First-principles data

| Crystal | Symmetry | Method | Remark | ΔE<sub>mix</sub> vs. R3m Cd<sub>4</sub>S<sub>3</sub>Te and R3m Cd<sub>4</sub>S<sub>3</sub>Se [meV per atom] |
|---|---|---|---|---|
| Cd8S6TeSe | Pm | TM | doubtful: it includes the strain energy of another functional's geometry | 0.276 |